Task: estimate the hybrid DFT (HSE06) result for TmPd2Si2 (I4/mmm).
Answer: DOS near E$_F$ (about ±0.2 eV) 0.904 states/eV per atom, spin polarization ratio near the Fermi energy -52.94 % and largest local magnetic moment (spin contribution) 1.278 μB

Q: What does DFT-PBEsol give for RuIr$_4$ (110) (I4/m) (film thickness 17.1 Å)?
A: The DOS near E$_F$ (about ±0.2 eV) is 1.037 states/eV per atom.

Q: What does DFT-PBEsol give for Ag$_2$Cu$_7$ (11$\bar{2}$0) (P$\bar{3}$1m) (film thickness 6.8 Å) (remark: doubtful)?
A: The DOS near E$_F$ (about ±0.2 eV) is 0.371 states/eV per atom.

Task: estimate the PET-OMat-S (machine-learned potential) result for Al substituting for In in CuInBrI3 (P1) (1 in 5).
Answer: substitution energy -0.76 eV

Q: What does hybrid DFT (HSE06) give for the neutral point defect $\mathrm{V_{Br}}$ in a sheet of AgBrCl (cell size N$_{atoms}$ = 36) (remark: doubtful: the run may have ended in a false, metastable or unconverged electronic or spin state)?
A: The E$_{vac}$ − E$_F$ is 6.97 eV.

Task: estimate the DFT-PBEsol result for the neutral point defect $\mathrm{C_{i}}$ in BaCaMgZn (F$\bar{4}$3m) (cell size N$_{atoms}$ = 32).
Answer: DOS near E$_F$ (about ±0.4 eV) 0.811 states/eV per atom

Task: estimate the OFR2 result for CoNi$_4$Si$_{10}$ (100) (I4/m) (film thickness 8.5 Å).
Answer: DOS near E$_F$ (about ±0.2 eV) 0.336 states/eV per atom

Q: What does DD-PBE0 give for the point defect $\mathrm{C_{N}}$ (next to 1 Mg and 3 Sc) in MgSc$_6$SnN$_8$ (P$\bar{4}$2m) (1 out of 16)?
A: The calculated largest eigenvalue gap in the neighborhood of the Fermi level is 1.587 eV, the calculated gap between the highest occupied and lowest unoccupied levels is 1.587 eV, the total spin magnetic moment of the cell is 1 μB and the largest local magnetic moment (spin contribution) is 0.549 μB.

Task: estimate the DFT-PBEsol result for MnP-type NiSi (Pnma).
Answer: DOS near E$_F$ (about ±0.4 eV) 0.268 states/eV per atom

Task: estimate the DFT-PBEsol result for Zr$_3$FeN (110) (Cmcm) (film thickness 9.3 Å).
Answer: DOS near E$_F$ (about ±0.2 eV) 0.845 states/eV per atom

Q: What does DFT-PBEsol give for the neutral point defect $\mathrm{Mn_{Ti}}$ in Ti$_4$MnSe$_8$ (I$\bar{4}$m2) (pure-element reservoirs, 26-atom supercell)?
A: The defect formation enthalpy ΔH$_f$ is 2.02 eV.

Task: estimate the N12-SX result for InAlAsSb (110) (Pmn2$_1$) (film thickness 7.5 Å).
Answer: electron affinity 3.37 eV

Q: What does DFT (r2SCAN) give for the neutral point defect $\mathrm{Ag_{Sn}}$ in Ag$_5$In$_2$Sn (Pmmm) (cell size N$_{atoms}$ = 32) (remark: doubtful: the k-mesh, or the interpolation on it, may be too coarse)?
A: The DOS near E$_F$ (about ±0.4 eV) is 0.300 states/eV per atom.

Task: estimate the DFT (r2SCAN) result for the neutral point defect $\mathrm{V_{Ga}}$ (next to 3 P and 1 Sb) in ordered GaP$_{0.8}$Sb$_{0.2}$ (I$\bar{4}$) (cell size N$_{atoms}$ = 30).
Answer: mean radial displacement of the defect's first coordination shell (positive outward) -0.274 Å and maximum host-atom displacement 0.722 Å

Q: What does HSEsol+SOC give for the point defect $\mathrm{Pt_{Sn}}$ in D019 Ti$_3$Sn (P6$_3$/mmc) (1 out of 6)?
A: The DOS near E$_F$ (about ±0.4 eV) is 0.709 states/eV per atom.

Task: estimate the DFT (r2SCAN) result for the neutral point defect $\mathrm{V_{As}}$ (site 4 of 4) in Ga$_2$Al$_2$PAs$_3$ (Cm) (cell size N$_{atoms}$ = 32).
Answer: calculated gap between the highest occupied and lowest unoccupied levels 0.000 eV

Q: What does DFT-PBEsol give for Y$_2$Lu$_2$As$_2$SbBi (P2/m)?
A: The DOS near E$_F$ (about ±0.4 eV) is 0.196 states/eV per atom and the formation energy referenced to the P2/m phases of Lu$_4$As$_2$SbBi and Y$_4$As$_2$SbBi is 4.438 meV/atom.

Task: estimate the MS-PBEl result for Ag substituting for In in InSn3 (I4/mmm) (1 in 9).
Answer: DOS near E$_F$ (about ±0.4 eV) 0.503 states/eV per atom

Q: What does DFT (r2SCAN) give for a neutral Ba vacancy (site 1 of 2) in Ba3Sc2WO9 (P-3m1) (30-atom cell, from the pure elements)?
A: The defect formation enthalpy ΔH$_f$ is 9.53 eV.

Task: estimate the hybrid DFT (HSE06) result for BaSrCrO$_4$ (010) (P2$_1$/m) (film thickness 8.7 Å).
Answer: ionization potential 4.87 eV

Q: What does DFT-PBEsol give for the neutral point defect $\mathrm{V_{As}}$ (site 2 of 6) in In$_2$GaAl$_3$As$_6$ (P3m1) (pure-element reservoirs, 36-atom supercell) (remark: doubtful)?
A: The defect formation enthalpy ΔH$_f$ is 2.03 eV.

Task: estimate the DFT (r2SCAN) result for VRh$_2$Pt (100) (Ama2) (film thickness 4.3 Å).
Answer: E$_{vac}$ − E$_F$ 5.14 eV

Task: estimate the r2SCAN+SOC result for the neutral point defect $\mathrm{Vac_{Nb}}$ (site 3 of 3) in Nb$_3$V$_2$C$_2$N$_3$ (P3m1) (pure-element reservoirs, 40-atom supercell) (remark: doubtful: it includes the strain energy of another functional's geometry).
Answer: defect formation enthalpy ΔH$_f$ 3.81 eV

Q: What does TASK give for ordered In$_{0.5}$Al$_{0.5}$S (Pnma)?
A: The calculated largest eigenvalue gap in the neighborhood of the Fermi level is 1.969 eV and the calculated gap between the highest occupied and lowest unoccupied levels is 1.969 eV.

Task: estimate the AM05 result for BaLaNi$_2$As$_2$ (P$\bar{3}$m1).
Answer: DOS near E$_F$ (about ±0.4 eV) 0.685 states/eV per atom

Q: What does DFT-PBEsol give for delafossite PdCoO$_2$ (11$\bar{2}$0) (R$\bar{3}$m) (film thickness 4.2 Å)?
A: The mean NN distance is 1.856 Å, the separation of the film's two opposite outermost atomic planes is 2.788 Å and the minimum interatomic distance is 1.803 Å.

Q: What does hybrid DFT (HSE06) give for the point defect $\mathrm{Al_{Ti}}$ in α-Ti (1 out of 36)?
A: The substitution energy is -0.94 eV.

Task: estimate the rVV10 result for the point defect $\mathrm{Sb_{Se}}$ (site 2 of 3) in monoclinic As$_2$Se$_3$ (1 out of 24).
Answer: substitution energy 1.10 eV

Task: estimate the DFT (LDA) result for BaTaRhO$_6$ (P312).
Answer: largest local magnetic moment (spin contribution) 0.995 μB

Q: What does MACE-MPA-0 (machine-learned potential) give for PbZrO$_3$ (R$\bar{3}$c)?
A: The formation energy is -2.58 eV/atom.

Q: What does N12 give for Pt$_7$AlGe$_2$ (100) (I4/mmm) (film thickness 4.0 Å)?
A: The calculated band gap is 0.00 eV.

Q: What does PET-OMat-S (machine-learned potential) give for Ti$_2$Pt$_2$Co$_3$Cu (Pm)?
A: The formation energy is -0.44 eV/atom.